Simulation summary

Formula & Symmetry & Case & Method & Remark & p contribution to the site's PAW-sphere spin magnetisation [electrons] \\
\hline
wurtzite AlN & - & defect pair of a calcium-for-aluminum substitution and a missing nitrogen atom, charge -1, spin 1/2, about C1 symmetry, nucleus: N with 4 Al at 1.86 to 1.91 Å, 4.91 Å from the atom with the most spin & HSE & - & 0.028 \\
α-Al$_2$O$_3$ & - & defect pair of a nitrogen-for-oxygen substitution and a zirconium-for-aluminum substitution, charge +1, spin 1/2, about C1 symmetry, nucleus: O with 4 Al at 1.87 to 2.00 Å, 2.73 Å from the atom with the most spin & HSE & - & 0.015 \\
monoclinic Ga$_2$O$_3$ & - & defect pair of a carbon-for-oxygen substitution and a lithium-for-gallium substitution, charge +1, spin 1/2, on the Ga site with 6 O at a mean 2.00 Å and the O site with 4 Ga at a mean 2.01 Å, about Cs symmetry, nucleus: O with 4 Ga at 1.85 to 2.09 Å, 3.87 Å from the atom with the most spin, mean of 2 alike & HSE & this charge is never the stable one & 0.004 \\
α-GaN & - & defect pair of a boron-for-gallium substitution and a fluorine-for-nitrogen substitution, charge +1, spin 1/2, about C1 symmetry, nucleus: N with 4 Ga at 1.93 to 1.95 Å, 1.95 Å from the atom with the most spin & HSE & this charge is never the stable one & 0.041 \\
monoclinic ZrO$_2$ & - & gold-for-zirconium substitution, charge -2, spin 1/2, about C1 symmetry, nucleus: O with 1 Au at 2.09 Å and 3 Zr at 2.09 to 2.24 Å, 2.09 Å from the atom with the most spin & HSE & - & 0.061 \\
HfZrO$_4$ & Pc, #7 & defect pair of an aluminum-for-hafnium substitution and a lanthanum-for-zirconium substitution, polar orthorhombic phase, Hf and Zr in alternate (001) planes, charge -1, spin 1/2, about C1 symmetry, nucleus: O with 1 Al at 1.87 Å, 1 O at 2.11 Å, 1 Zr at 2.14 Å and 1 La at 2.50 Å, with the most spin & HSE & this charge is never the stable one & 0.418 \\
beta-Si3N4 & P63/m & interstitial Rh, charge +2, spin 1/2, about Ci symmetry, nucleus: N with 3 Si at 1.78 to 1.80 Å and 1 Rh at 2.29 Å, 2.29 Å from the atom with the most spin, mean of 2 alike, the higher in isotropic coupling's size of 2 such & HSE & - & 0.002 \\
monoclinic HfO$_2$ & P2$_1$/c, #14 & defect pair of a scandium-for-hafnium substitution and a missing oxygen atom, charge +2, spin 1/2, on the O site with 3 Hf at a mean 2.08 Å, about C1 symmetry, nucleus: O with 3 Hf at 2.04 to 2.19 Å, 2.56 Å from the atom with the most spin & HSE & - & 0.088 \\